Relaxed structures from a DFT study of these cases:
- an O vacancy with added N near the interface of monoclinic HfO2(001) on amorphous SiO2
- an O vacancy near the interface of monoclinic HfO2(001) on amorphous SiO2

They can include metastable forms and reference structures, such as a clean host or a free molecule. Learned potentials proposed many of the starting structures, and made any amorphous part.

A periodic cell (Hf50NO177Si39, charge -1), relaxed in r2SCAN:
267
Lattice="11.4649 0 0 0.1224 11.5557 0 0 0 26.6217" pbc="T T T"
O 10.539 1.792 0.125
O 0.555 4.047 0.068
O 2.907 8.595 0.071
O 7.981 8.808 0.136
O 3.494 11.303 0.061
O 1.165 6.701 0.185
O 6.211 4.136 0.312
O 2.82 2.279 0.502
O 9.683 5.281 0.539
O 0.619 9.296 0.459
O 7.486 0.237 0.621
Hf 5.715 11.382 0.717
O 5.485 7.004 0.772
Hf 3.577 6.75 0.993
Hf 10.047 8.992 1.004
Hf 0.824 2.207 1.242
Hf 7.808 4.463 1.269
Hf 9.154 0.753 1.423
Hf 4.782 3.166 1.4
Hf 2.448 10.076 1.51
Hf 0.162 5.554 1.599
Hf 6.876 7.947 1.703
O 1.252 0.302 1.768
O 8.363 2.659 1.826
O 3.676 4.859 1.764
O 5.931 9.71 1.912
O 10.689 7.339 2.03
O 5.512 1.418 2.364
O 10.159 10.66 2.402
O 7.789 6.136 2.48
O 3.345 8.349 2.539
O 0.952 3.747 2.557
O 10.868 1.705 2.768
O 6.339 3.99 2.835
O 1.758 6.241 2.765
O 8.662 8.632 2.775
O 3.904 10.945 2.753
O 1.23 9.682 3.132
O 3.575 2.819 3.249
O 8.168 0.524 3.293
O 10.38 5.096 3.257
O 5.918 7.553 3.5
Hf 7.188 2.268 3.71
Hf 2.656 4.59 3.717
Hf 4.893 9.336 3.742
Hf 0.384 11.509 3.662
Hf 9.567 6.962 3.776
Hf 3.995 1.022 4.048
Hf 1.813 7.921 4.059
Hf 8.717 10.279 4.146
Hf 10.91 3.318 4.19
Hf 6.367 5.672 4.198
O 1.973 0.704 4.452
O 8.895 3.014 4.522
O 4.365 5.371 4.476
O 6.7 9.981 4.495
O 11.304 7.508 4.605
O 5.89 1.297 5.033
O 10.582 10.579 5.048
O 1.357 3.61 5.112
O 8.265 5.933 5.129
O 3.676 8.207 5.122
O 4.408 10.691 5.332
O 11.2 1.467 5.379
O 6.64 3.766 5.392
O 2.092 6.066 5.392
O 9.071 8.385 5.464
O 1.399 9.155 5.642
O 3.621 1.975 5.941
O 8.301 11.308 5.939
O 10.531 4.355 5.986
O 6.001 6.599 6.065
Hf 6.309 10.947 6.321
Hf 1.614 1.653 6.364
Hf 8.511 4.045 6.37
Hf 3.96 6.345 6.366
Hf 11.046 8.612 6.433
Hf 5.342 2.731 6.72
Hf 3.108 9.605 6.673
Hf 9.942 0.415 6.75
Hf 0.811 5.029 6.804
Hf 7.766 7.36 6.832
O 4.375 4.51 7.102
O 2.175 11.358 7.118
O 8.998 2.241 7.165
O 6.76 9.137 7.153
O 11.335 6.802 7.274
O 6.22 1.032 7.662
O 1.679 3.306 7.701
O 10.824 10.278 7.657
O 8.593 5.648 7.767
O 3.986 7.994 7.753
O 4.765 10.513 7.936
O 0.135 1.216 7.995
O 7.024 3.621 7.99
O 2.477 5.912 7.987
O 1.569 8.943 8.051
O 9.381 8.149 8.159
O 8.778 0.08 8.532
O 4.348 2.458 8.564
O 11.247 4.68 8.701
O 6.658 7.036 8.691
Hf 7.901 1.879 8.929
Hf 3.331 4.201 8.948
Hf 5.65 8.817 8.966
Hf 1.226 10.824 8.994
Hf 10.257 6.475 9.151
Hf 4.68 0.596 9.299
Hf 0.167 2.784 9.387
Hf 7.104 5.2 9.423
Hf 2.422 7.592 9.386
Hf 9.345 9.866 9.369
O 2.683 0.438 9.617
O 5.073 4.902 9.839
O 7.368 9.51 9.791
O 9.63 2.42 9.882
O 0.529 7.176 10.066
O 2.456 9.48 10.21
O 11.178 10.129 10.211
O 6.568 0.864 10.277
O 2.045 3.155 10.27
O 8.99 5.239 10.299
O 4.371 7.703 10.378
O 7.309 3.295 10.54
O 5.126 10.254 10.519
O 0.456 0.944 10.62
O 2.761 5.62 10.566
O 9.62 7.726 10.895
O 4.304 1.617 11.126
O 8.934 10.951 11.192
O 11.285 3.681 11.383
Hf 2.282 1.254 11.542
O 6.705 6.104 11.476
Hf 9.241 3.627 11.607
Hf 4.689 5.995 11.59
Hf 6.989 10.521 11.624
Hf 6.098 2.263 11.797
Hf 3.73 9.476 11.839
Hf 1.576 4.615 11.916
Hf 10.75 11.479 11.875
Hf 11.396 7.992 11.994
O 2.877 11.136 12.332
O 2.051 8.124 12.369
O 4.928 3.914 12.5
Hf 8.206 7.102 12.499
O 7.412 8.848 12.482
O 11.052 9.779 12.732
O 9.591 1.642 12.809
O 7.129 0.738 12.894
O 2.468 2.957 12.914
N 0.532 6.017 12.898
O 9.427 5.07 13.011
O 4.347 7.756 13.037
O 7.613 3.142 13.061
O 3.141 5.639 13.097
O 5.332 10.599 13.066
O 0.582 0.724 13.267
Si 2.844 7.197 13.481
Si 8.208 1.743 13.644
Si 3.951 3.144 13.565
O 10.068 7.42 13.551
O 4.712 1.666 13.68
Si 10.609 5.869 13.813
Si 4.941 0.094 14.256
O 7.708 6.825 14.418
O 1.543 9.975 14.386
Si 0.712 11.377 14.587
O 3.863 3.732 15.029
O 2.357 7.546 14.997
O 10.663 11.002 15.121
O 3.808 11.171 15.114
O 8.146 1.704 15.27
O 6.076 0.248 15.395
O 10.72 5.29 15.352
Si 1.589 8.866 15.558
O 8.89 8.982 15.57
Si 8.145 7.534 15.778
O 1.381 0.485 15.872
O 11.506 8.615 15.947
Si 10.27 9.685 16.003
Si 6.828 1.41 16.212
O 5.931 2.767 16.386
Si 2.806 11.185 16.365
Si 4.575 3.664 16.469
O 6.816 7.746 16.643
O 9.077 6.639 16.781
O 2.397 9.644 16.752
O 4.815 5.209 16.859
Si 10.375 5.706 16.898
O 3.484 3.016 17.463
O 0.17 6.52 17.499
O 10.123 10.181 17.525
O 3.374 0.361 17.625
O 7.163 0.846 17.692
O 4.543 7.787 17.708
O 6.323 9.957 17.842
Si 6.058 8.375 17.882
Si 4.194 6.218 17.967
O 10.129 4.538 18.053
O 2.616 6.021 18.11
Si 3.058 1.765 18.375
O 1.487 1.805 18.716
Si 1.18 6.358 18.736
Si 7.005 11.146 18.703
Si 10.02 10.582 19.064
O 10.756 0.366 19.327
O 4.91 5.775 19.344
O 6.561 7.849 19.346
O 8.434 10.773 19.394
Si 10.705 4.343 19.593
O 1.241 7.716 19.589
O 3.971 1.835 19.694
O 0.648 5.147 19.669
Si 0.354 1.468 19.823
O 5.895 11.431 19.839
O 10.957 2.811 20.012
O 10.692 9.42 19.982
Si 6.086 6.528 20.143
O 7.325 5.525 20.318
O 1.796 10.107 20.433
Si 0.685 8.914 20.49
Si 4.784 0.839 20.667
O 9.742 4.904 20.774
O 1.123 0.973 21.183
O 3.636 0.025 21.509
O 5.814 1.726 21.524
Si 8.315 5.035 21.496
O 5.457 6.869 21.6
Si 2.165 11.227 21.561
O 5.231 4.212 22.003
O 0.552 8.45 22.041
O 7.757 3.598 22.075
Si 6.262 3.013 22.367
Si 5.044 5.697 22.635
O 8.314 6.17 22.679
O 1.715 10.586 23.003
O 3.551 5.816 23.165
Si 0.762 9.297 23.404
O 6.118 2.486 23.902
O 6.04 5.787 23.904
Si 7.432 6.572 24.004
O 10.795 9.769 23.964
O 10.159 0.659 24.342
O 7.148 8.133 24.278
O 11.227 2.955 24.435
O 1.742 4.588 24.379
O 8.303 10.377 24.515
O 3.587 1.419 24.578
Si 3.234 5.127 24.606
O 1.375 8.359 24.566
O 10.759 5.483 24.765
Si 9.832 10.726 24.822
Si 4.868 2.41 24.91
O 4.196 3.868 24.953
Si 0.353 4.317 25.084
Si 11.122 1.573 25.22
O 8.198 5.985 25.305
Si 7.304 9.378 25.327
O 1.171 1.043 25.641
O 5.971 10.159 25.746
O 3.45 6.17 25.756
Si 9.732 6.194 25.788
Si 2.802 1.079 25.964
O 10.166 7.707 26.01
Si 1.407 8.175 26.172
O 5.272 1.805 26.374
O 9.999 10.735 26.436

A periodic cell (Hf50NO177Si39, net moment 1 μB), relaxed in r2SCAN:
267
Lattice="11.4649 0 0 0.1224 11.5557 0 0 0 26.6217" pbc="T T T"
O 10.489 1.843 0.105
O 0.528 4.088 0.053
O 2.872 8.652 0.093
O 7.929 8.837 0.107
O 3.444 11.327 0.087
O 1.167 6.737 0.202
O 6.151 4.171 0.3
O 2.774 2.302 0.512
O 9.638 5.307 0.525
O 0.58 9.318 0.522
O 7.447 0.255 0.629
Hf 5.673 11.409 0.689
O 5.447 7.014 0.768
Hf 3.534 6.788 0.955
Hf 9.986 9.025 0.978
Hf 0.776 2.243 1.224
Hf 7.756 4.5 1.243
Hf 9.12 0.796 1.407
Hf 4.725 3.202 1.388
Hf 0.127 5.593 1.584
Hf 2.404 10.11 1.554
O 3.6 4.902 1.741
Hf 6.816 7.995 1.68
O 1.183 0.322 1.772
O 8.305 2.696 1.807
O 5.848 9.734 1.887
O 10.62 7.361 1.997
O 5.472 1.456 2.365
O 10.13 10.699 2.402
O 0.91 3.784 2.543
O 7.747 6.175 2.466
O 3.289 8.366 2.568
O 10.81 1.76 2.741
O 8.609 8.684 2.721
O 6.293 4.033 2.822
O 1.678 6.291 2.809
O 3.859 10.981 2.774
O 3.55 2.87 3.237
O 10.329 5.131 3.24
O 8.146 0.573 3.293
O 1.256 9.755 3.288
O 5.897 7.598 3.507
Hf 0.211 0.017 3.658
Hf 7.142 2.306 3.69
Hf 2.616 4.633 3.693
Hf 9.488 6.986 3.713
Hf 4.835 9.364 3.751
Hf 3.974 1.067 4.031
Hf 1.771 7.944 4.134
Hf 8.666 10.312 4.103
Hf 10.855 3.364 4.159
Hf 6.319 5.699 4.177
O 1.935 0.814 4.397
O 8.851 3.053 4.506
O 4.318 5.416 4.459
O 6.651 10.058 4.452
O 11.222 7.59 4.551
O 5.869 1.327 5.04
O 1.309 3.649 5.098
O 8.224 5.94 5.123
O 10.551 10.561 5.051
O 3.647 8.264 5.158
O 11.147 1.479 5.338
O 6.599 3.794 5.386
O 2.055 6.088 5.397
O 8.938 8.4 5.368
O 4.368 10.739 5.35
O 3.599 2.046 5.914
O 8.284 11.301 5.943
O 10.497 4.377 5.975
O 1.367 8.955 5.955
O 5.955 6.592 6.061
Hf 1.592 1.755 6.284
Hf 10.841 8.635 6.341
Hf 6.279 10.973 6.302
Hf 8.476 4.069 6.355
Hf 3.92 6.374 6.367
Hf 9.907 0.433 6.717
Hf 5.326 2.757 6.719
Hf 0.777 5.075 6.784
Hf 7.692 7.359 6.795
Hf 3.108 9.674 6.752
O 2.113 11.454 7.022
O 8.968 2.249 7.136
O 4.359 4.538 7.114
O 6.698 9.128 7.087
O 11.28 6.849 7.2
O 6.227 1.056 7.668
O 1.656 3.364 7.706
O 10.888 10.291 7.65
O 8.572 5.661 7.783
O 4.001 7.968 7.757
O 4.781 10.541 7.932
O 0.098 1.32 7.953
O 7.016 3.637 8.002
O 2.439 5.938 8.004
O 9.344 8.219 8.02
O 8.852 0.111 8.545
O 4.302 2.449 8.548
O 2.055 9.365 8.568
O 11.176 4.729 8.654
O 6.677 7.056 8.704
Hf 7.917 1.894 8.916
Hf 5.653 8.822 8.95
Hf 1.088 11.146 8.877
Hf 3.34 4.223 8.956
Hf 10.215 6.529 9.052
Hf 4.716 0.611 9.294
Hf 0.183 2.907 9.382
Hf 2.485 7.561 9.438
Hf 9.381 9.845 9.358
Hf 7.096 5.217 9.463
O 2.712 0.316 9.634
O 7.386 9.582 9.706
O 5.089 4.901 9.83
O 9.659 2.468 9.886
O 0.474 7.203 9.853
O 11.271 10.134 10.211
O 6.612 0.845 10.266
O 2.067 3.171 10.278
O 8.993 5.392 10.435
O 4.411 7.799 10.384
O 7.348 3.297 10.546
O 2.754 5.731 10.548
O 5.133 10.258 10.516
O 0.477 1.003 10.551
O 9.624 7.945 10.714
O 4.344 1.613 11.102
O 2.084 8.644 11.248
O 8.976 10.933 11.168
O 11.335 3.82 11.341
Hf 2.336 1.188 11.537
O 6.713 6.037 11.508
Hf 9.275 3.643 11.602
Hf 7.041 10.498 11.581
Hf 4.644 5.807 11.651
Hf 11.516 8.274 11.694
Hf 6.158 2.217 11.822
Hf 10.769 11.552 11.835
Hf 1.726 4.585 11.913
Hf 3.882 9.385 11.902
Hf 8.313 7.058 12.312
O 7.402 8.742 12.336
O 2.979 11.051 12.256
O 5.077 3.799 12.634
N 1.279 6.677 12.698
O 11.046 9.869 12.727
O 9.672 1.625 12.83
O 7.21 0.689 12.895
O 2.536 2.84 12.881
O 3.98 7.642 13.03
O 7.692 3.096 13.051
O 9.548 4.917 13.117
O 5.444 10.475 13.091
O 0.722 0.648 13.159
O 10.321 7.28 13.2
O 3.287 5.33 13.349
O 4.745 1.52 13.648
Si 3.989 3.03 13.594
O 0.685 5.57 13.58
Si 8.277 1.707 13.661
Si 2.734 6.825 13.687
Si 10.529 5.847 13.963
O 8.062 6.84 14.337
O 1.621 9.798 14.297
Si 5.152 11.546 14.271
Si 0.846 11.264 14.466
O 3.812 3.415 15.114
O 3.942 10.94 15.119
O 10.806 11.005 15.078
O 2.342 7.389 15.159
O 8.2 1.669 15.285
O 6.152 0.201 15.405
O 10.553 5.422 15.522
O 8.955 9.067 15.491
Si 1.611 8.783 15.574
O 1.546 0.411 15.703
Si 8.21 7.625 15.726
O 11.51 8.591 15.92
Si 10.338 9.732 15.978
Si 6.887 1.361 16.241
Si 2.901 11.109 16.329
O 5.988 2.715 16.428
O 6.763 7.839 16.386
Si 4.594 3.561 16.504
O 4.764 5.153 16.727
O 2.389 9.608 16.747
O 9.028 6.846 16.926
Si 10.29 5.857 17.077
O 10.187 10.248 17.486
O 3.442 0.337 17.565
O 3.56 2.998 17.599
O 0.143 6.61 17.628
O 4.572 7.702 17.635
O 7.205 0.77 17.714
Si 6.087 8.303 17.764
Si 4.202 6.137 17.895
O 6.331 9.887 17.86
O 2.621 5.982 18.1
O 10.05 4.662 18.187
Si 3.093 1.688 18.4
O 1.51 1.695 18.691
Si 7.036 11.064 18.722
Si 1.224 6.357 18.798
Si 10.066 10.543 19.056
O 4.985 5.637 19.217
O 6.664 7.669 19.156
O 10.762 0.333 19.406
O 8.473 10.668 19.382
O 3.971 1.704 19.736
Si 10.724 4.354 19.671
O 0.677 5.141 19.714
O 1.382 7.686 19.681
Si 0.386 1.44 19.834
O 10.77 9.345 19.898
O 5.947 11.356 19.879
O 11.003 2.8 19.969
Si 6.145 6.409 20.029
O 7.386 5.431 20.304
Si 0.746 8.902 20.507
O 1.83 10.117 20.464
Si 4.831 0.759 20.713
O 9.8 4.853 20.906
O 1.183 0.99 21.195
O 5.859 1.689 21.53
Si 8.334 5.006 21.543
O 5.461 6.803 21.455
Si 2.2 11.232 21.598
O 3.809 11.526 21.588
O 5.225 4.178 21.974
O 7.758 3.589 22.146
O 0.543 8.479 22.061
Si 6.257 2.992 22.377
Si 5.035 5.687 22.55
O 8.3 6.191 22.674
O 1.704 10.613 23.034
O 3.545 5.822 23.098
Si 0.735 9.335 23.419
O 6.008 5.824 23.836
O 6.067 2.484 23.912
Si 7.396 6.604 23.978
O 10.761 9.812 23.955
O 7.108 8.167 24.247
O 10.118 0.704 24.33
O 11.232 2.989 24.415
O 1.71 4.679 24.362
O 8.266 10.416 24.5
O 3.531 1.44 24.588
Si 3.219 5.182 24.562
O 1.327 8.407 24.6
O 10.712 5.508 24.755
Si 9.794 10.77 24.806
Si 4.81 2.438 24.907
O 4.144 3.899 24.94
Si 0.331 4.362 25.065
Si 11.086 1.614 25.205
O 8.146 6.026 25.298
Si 7.261 9.412 25.294
O 1.122 1.069 25.662
O 3.448 6.238 25.704
O 5.931 10.199 25.719
Si 9.685 6.222 25.775
Si 2.754 1.098 25.975
O 10.135 7.733 26
Si 1.371 8.224 26.2
O 5.217 1.835 26.376
O 9.965 10.771 26.423

A periodic cell (Hf50NO177Si39, charge +5), relaxed in r2SCAN:
267
Lattice="11.4649 0 0 0.1224 11.5557 0 0 0 26.6217" pbc="T T T"
O 10.496 1.811 0.044
O 0.54 4.071 0.01
O 2.868 8.635 0.065
O 7.924 8.822 0.09
O 3.467 11.305 0.067
O 6.072 4.102 0.21
O 1.195 6.715 0.182
O 0.552 9.28 0.439
O 2.766 2.259 0.48
O 9.631 5.233 0.538
O 7.429 0.276 0.565
Hf 5.626 11.382 0.667
O 5.411 6.912 0.753
Hf 9.961 8.975 0.941
Hf 3.476 6.758 0.964
Hf 0.761 2.214 1.175
Hf 7.702 4.484 1.162
Hf 9.144 0.775 1.352
Hf 4.636 3.157 1.369
Hf 2.372 10.08 1.523
Hf 0.097 5.543 1.559
Hf 6.788 7.956 1.633
O 1.156 0.288 1.739
O 8.239 2.665 1.71
O 3.543 4.866 1.718
O 5.803 9.691 1.831
O 10.609 7.329 1.967
O 5.425 1.406 2.321
O 7.712 6.129 2.413
O 10.093 10.663 2.354
O 0.87 3.74 2.518
O 3.25 8.319 2.539
O 10.758 1.724 2.686
O 8.565 8.643 2.673
O 6.243 4.001 2.752
O 1.646 6.251 2.801
O 3.819 10.934 2.752
O 8.104 0.549 3.225
O 3.505 2.827 3.207
O 10.309 5.104 3.222
O 1.21 9.713 3.242
O 5.859 7.56 3.457
Hf 7.083 2.267 3.635
Hf 0.288 11.532 3.616
Hf 2.568 4.593 3.681
Hf 9.451 6.95 3.669
Hf 4.792 9.319 3.722
Hf 3.916 1.02 4.006
Hf 8.611 10.287 4.047
Hf 10.807 3.327 4.118
Hf 6.269 5.656 4.127
Hf 1.721 7.91 4.111
O 1.881 0.774 4.377
O 8.794 3.031 4.447
O 4.268 5.382 4.443
O 6.598 10.028 4.417
O 11.175 7.566 4.525
O 5.812 1.301 5.003
O 10.491 10.532 5.012
O 1.256 3.619 5.083
O 8.169 5.913 5.079
O 3.6 8.232 5.142
O 11.089 1.453 5.302
O 6.535 3.766 5.339
O 8.878 8.377 5.31
O 4.315 10.707 5.331
O 2.007 6.056 5.415
O 3.534 2.025 5.881
O 1.312 8.944 5.929
O 8.222 11.292 5.889
O 10.444 4.337 5.952
O 5.902 6.566 6.023
Hf 1.531 1.735 6.245
Hf 8.418 4.054 6.295
Hf 3.883 6.342 6.347
Hf 10.777 8.633 6.283
Hf 6.224 10.956 6.263
Hf 9.829 0.432 6.665
Hf 5.256 2.735 6.67
Hf 7.64 7.349 6.732
Hf 3.053 9.65 6.72
Hf 0.712 5.043 6.756
O 2.052 11.436 7.006
O 8.887 2.244 7.112
O 4.282 4.508 7.118
O 6.638 9.114 7.071
O 11.21 6.817 7.152
O 6.146 1.046 7.644
O 10.812 10.296 7.622
O 1.584 3.339 7.71
O 8.505 5.644 7.748
O 3.94 7.939 7.761
O 0.017 1.32 7.935
O 9.284 8.222 7.937
O 4.717 10.519 7.927
O 6.924 3.631 7.96
O 2.384 5.895 8.071
O 8.752 0.12 8.496
O 4.21 2.417 8.519
O 2 9.335 8.552
O 11.103 4.712 8.669
O 6.6 7.035 8.668
Hf 1.022 11.137 8.82
Hf 7.811 1.882 8.874
Hf 3.232 4.156 8.931
Hf 5.599 8.807 8.915
Hf 10.177 6.532 8.963
Hf 4.63 0.585 9.27
Hf 9.298 9.859 9.275
Hf 0.054 2.867 9.364
Hf 7.001 5.192 9.363
Hf 2.446 7.547 9.396
O 2.622 0.287 9.626
O 0.454 7.251 9.746
O 7.32 9.567 9.689
O 9.526 2.507 9.889
O 4.959 4.918 9.851
O 11.207 10.131 10.185
O 6.499 0.85 10.265
O 1.913 3.175 10.32
O 8.849 5.438 10.42
O 4.383 7.701 10.43
O 0.356 0.985 10.538
O 7.212 3.328 10.524
O 9.524 8.01 10.538
O 5.065 10.181 10.533
O 2.649 5.611 10.802
O 4.212 1.639 11.063
O 8.908 10.96 11.105
O 2.088 8.653 11.204
O 11.139 3.807 11.435
Hf 2.234 1.124 11.514
O 6.629 6.138 11.487
Hf 0.098 8.489 11.482
Hf 9.087 3.633 11.608
Hf 4.637 5.92 11.603
Hf 7.02 10.432 11.583
Hf 6.011 2.208 11.783
Hf 10.533 0.019 11.871
Hf 1.485 4.44 12.001
Hf 8.434 7.01 11.998
Hf 3.866 9.36 11.975
O 10.657 6.709 12.141
O 2.954 11.009 12.245
O 7.516 8.677 12.355
O 4.776 3.928 12.594
O 10.871 9.832 12.71
O 9.552 1.683 12.796
O 7.122 0.679 12.851
O 2.409 2.786 12.877
O 7.518 3.091 13.02
O 3.766 7.457 13.037
O 0.695 0.612 13.113
N 11.466 6.124 13.144
O 5.44 10.43 13.091
O 9.174 5.035 13.187
O 0.907 7.263 13.376
O 4.735 1.553 13.571
Si 8.152 1.716 13.645
Si 3.862 2.995 13.614
O 2.529 5.297 13.579
Si 2.508 6.857 13.915
Si 5.06 0.011 14.239
Si 10.055 5.743 14.331
O 1.615 9.836 14.375
Si 0.905 11.337 14.501
O 9.135 7.088 14.567
O 3.937 11.019 15.049
O 3.69 3.329 15.137
O 10.867 11.11 15.091
O 8.153 1.732 15.254
O 6.168 0.229 15.366
O 2.454 7.525 15.378
O 1.624 0.544 15.675
O 10.535 5.046 15.688
Si 1.701 8.926 15.747
O 9.117 9.307 15.985
Si 8.73 7.751 16.067
Si 6.856 1.403 16.239
O 0.167 8.793 16.233
Si 10.539 10.019 16.249
Si 2.997 11.276 16.332
O 5.92 2.73 16.383
O 7.181 7.646 16.445
Si 4.53 3.576 16.502
O 4.697 5.181 16.567
O 2.529 9.798 16.831
Si 10.602 5.668 17.248
O 9.537 6.886 17.166
O 3.616 0.531 17.487
O 0.62 6.245 17.466
O 4.873 7.685 17.529
O 10.557 10.784 17.643
O 7.218 0.816 17.686
O 3.568 3.123 17.708
Si 6.379 8.258 17.744
O 6.612 9.846 17.755
Si 4.469 6.142 17.861
O 2.986 6.08 18.448
Si 3.205 1.754 18.483
O 10.291 4.643 18.467
Si 7.145 11.076 18.675
O 1.639 1.608 18.834
Si 1.478 6.406 18.844
O 5.477 5.535 18.968
O 6.895 7.704 19.189
Si 10.198 10.82 19.215
O 1.363 7.896 19.424
O 8.588 10.808 19.37
O 10.796 0.573 19.818
O 4.126 1.705 19.786
O 6.008 11.28 19.801
O 0.857 5.396 19.941
Si 10.994 4.471 19.964
Si 6.405 6.376 19.983
O 10.857 9.541 19.956
Si 0.606 1.525 20.09
O 11.447 2.979 20.301
O 7.667 5.483 20.388
Si 0.842 9.008 20.45
O 1.963 10.19 20.48
Si 4.995 0.712 20.713
O 10.016 4.883 21.18
O 5.514 6.686 21.321
O 1.435 1.019 21.402
O 6.078 1.607 21.512
O 4.013 11.479 21.639
Si 8.499 5.01 21.683
Si 2.406 11.206 21.681
O 5.296 4.086 21.896
O 0.666 8.471 21.977
O 7.856 3.595 22.218
Si 6.366 2.948 22.346
Si 5.074 5.601 22.435
O 8.381 6.17 22.836
O 3.581 5.762 23.002
O 1.883 10.52 23.082
Si 0.843 9.278 23.364
O 5.99 5.752 23.775
O 6.083 2.487 23.893
O 10.879 9.784 23.935
Si 7.353 6.533 24.038
O 10.131 0.663 24.277
O 1.66 4.78 24.307
O 7.037 8.094 24.295
O 11.3 2.945 24.359
O 8.329 10.297 24.417
Si 3.202 5.175 24.462
O 1.357 8.288 24.541
O 3.563 1.4 24.57
O 10.62 5.422 24.74
Si 9.845 10.713 24.723
Si 4.816 2.44 24.854
O 4.071 3.869 24.896
Si 0.314 4.341 25.016
Si 11.104 1.574 25.139
Si 7.288 9.374 25.251
O 8.038 5.959 25.424
O 1.128 1.011 25.629
O 3.416 6.208 25.668
O 5.996 10.237 25.68
Si 9.623 6.139 25.778
Si 2.75 1.059 25.933
O 10.087 7.654 25.983
Si 1.384 8.195 26.134
O 5.216 1.843 26.347
O 9.926 10.737 26.372
